[rev-vdW-DF2] the reaction Ru(acac)(CO)2* → Ru(CO)2* + acac* on Ru(10-15), acac: acetylacetonate (remark: this method puts whole depositions too far uphill): energy change of the surface reaction, each species adsorbed on its own = -0.51 eV
[RPBE//rev-vdW-DF2] dissociation of adsorbed SiCl4 into SiCl3* and Cl* on Si-terminated NbSi2(10-12) (remark: not checked against measurements): energy change of the surface reaction, each species adsorbed on its own = -0.57 eV
[rev-vdW-DF2//r2SCAN+rVV10] otherwise clean Si0.75Ge0.25(001)-(2×1) coherently strained to Si (−1.0% strain), reaction H* + H* → H2(g) (recombinative desorption) at neighbouring atoms of two dimers in one row (Si-H and Si-H), surface supercell of 2.36 nm² (remark: not checked against measurements; one random arrangement of the alloy): energy change of reaction, final state = separated products = 1.51 eV, energy of reaction to the adsorbed products (desorption not included) = 1.45 eV, energy needed to release the adsorbed product into the gas phase = 0.06 eV
[r2SCAN+rVV10//rev-vdW-DF2] AlBrCl* -> AlCl* + Br* on γ-TiAl(110) with Al termination (remark: this method puts whole depositions too far uphill; the slab's lower magnetic state isn't used): energy change of the surface reaction, each species adsorbed on its own = 0.23 eV
[rev-vdW-DF2] reaction AlH(N(CH3)2)2* → AlH(N(CH3)2)* + N(CH3)2* on Al/Sc-terminated Al3Sc(111) (remark: this method puts whole depositions too far uphill): energy change of the surface reaction, each species adsorbed on its own = 0.18 eV
[optB88-vdW//rev-vdW-DF2] surface reaction CCHC(CHC)CHC_ads → CCHCCHC_ads + CHC_ads over Ni(111) (remark: not checked against measurements): energy change of the surface reaction, each species adsorbed on its own = 0.31 eV
[rev-vdW-DF2//r2SCAN+rVV10] methylated amorphous SiO2 (a model of SiOCH), with 2.8 Si-CH3 and 1.4 OH per nm², reaction Ru(chd)(CO)3 → Ru(chd)(CO)2* + CO (Ru(chd)(CO)3 = tricarbonyl(1,3-cyclohexadiene)ruthenium) at a full inhibitor layer of (dimethylamino)trimethylsilane (bound by SiMe3(NMe2) + H* → SiC3H9* + C2H7N; 0.7 per nm²), 1.45 nm² cell (remark: not checked against measurements; a product has no bond to the surface, and might desorb; one patch of a glass that a learned potential made; the slab may have a lower form): reaction energy with the products still adsorbed, referenced to the separated reactants = 1.16 eV, net reaction energy with reactants and products at infinite separation = 1.35 eV
[r2SCAN+rVV10] clean GaSb (110), reaction Zn (adatom) + Ga (top layer) → Zn (top layer) + Ga (adatom) (an adatom's exchange into the top layer), surface supercell of 1.58 nm² (remark: not checked against measurements): reaction energy (negative = exothermic) = 0.17 eV